[HSE06] baddeleyite-type HfO2, Mo at an interstitial site: nearest-neighbour Mo–O distance, charge state -1 = 2.12 Å, nearest-neighbour Mo–O distance, charge state -2 = 2.16 Å
[HSE06] rhombohedral AlLaO3, Mo at an interstitial site: nearest-neighbour Mo–O distance, charge state +2 = 2.02 Å, nearest-neighbour Mo–O distance, charge state +1 = 2.04 Å, nearest-neighbour Mo–O distance, charge state 0 = 2.12 Å, nearest-neighbour Mo–O distance, charge state -1 = 2.14 Å, nearest-neighbour Mo–O distance, charge state -2 = 2.21 Å